DFT results

## gaseous Ga(NCO)2, name: bis(isocyanato)gallium
ωB97X-D3(BJ) results
Hirshfeld partial charge on gallium: 0.57 e
Hirshfeld charge on each isocyanato ligand: -0.29 e
Ga Hirshfeld spin population: 0.73
Hirshfeld spin population on each isocyanato ligand: 0.13

## gaseous GaCl2(OH)⁻, doublet, anion of: dichloro(hydroxo)gallium
ωB97X-D3(BJ) results
Hirshfeld partial charge on gallium: 0.17 e
minimum Hirshfeld charge on a single Cl atom: -0.41 e
maximum Cl partial atomic charge (Hirshfeld): -0.40 e
hydroxo ligand Hirshfeld charge q(OH): -0.36 e
Ga Hirshfeld spin population: 0.70
min. Hirshfeld spin on one Cl atom: 0.10

## gaseous Ga(NEt2)3, name: tris(diethylamido)gallium
ωB97X-D3(BJ) results
Hirshfeld partial charge on gallium: 0.53 e
Hirshfeld charge on each diethylamido ligand: -0.17 e

## gaseous GaH2Cl⁺, doublet, cation of: chlorodihydridogallium
ωB97X-D3(BJ) results
Hirshfeld partial charge on gallium: 0.77 e
minimum Hirshfeld charge on a single H atom: 0.02 e
maximum H partial atomic charge (Hirshfeld): 0.10 e
Hirshfeld partial charge on chlorine: 0.11 e
Ga Hirshfeld spin population: 0.16
min. Hirshfeld spin on one H atom: 0.03

## gaseous GaCl2(OCH2CF3), name: dichloro(2,2,2-trifluoroethoxo)gallium
ωB97X-D3(BJ) results
Hirshfeld partial charge on gallium: 0.55 e
minimum Hirshfeld charge on a single Cl atom: -0.20 e
maximum Cl partial atomic charge (Hirshfeld): -0.18 e
Hirshfeld charge on the 2,2,2-trifluoroethoxo ligand: -0.17 e

## gaseous GaMe(SMe), name: (methanethiolato)(methyl)gallium
ωB97X-D3(BJ) results
Hirshfeld partial charge on gallium: 0.30 e
Hirshfeld charge of the methyl ligand: -0.13 e
Hirshfeld charge on the methanethiolato ligand: -0.17 e
Ga Hirshfeld spin population: 0.69
Hirshfeld spin population on CH₃: 0.15
Hirshfeld spin population on the methanethiolato ligand: 0.16

## gaseous GaPhCl2, name: dichloro(phenyl)gallium
ωB97X-D3(BJ) results
Hirshfeld partial charge on gallium: 0.51 e
Hirshfeld charge on the phenyl ligand: -0.07 e
Hirshfeld charge per Cl atom: -0.22 e

## gaseous GaI, name: gallium monoiodide
ωB97X-D3(BJ) results
Hirshfeld partial charge on gallium: 0.25 e
Hirshfeld partial charge on iodine: -0.25 e